Computed values

Formula  Space group  Case  Functional  Energy in BEEF-vdW above the mixture of its competing phases [meV per atom]
NbIrB3  Cmcm, #63  compare: mixture  BEEF-vdW against the same mixture  16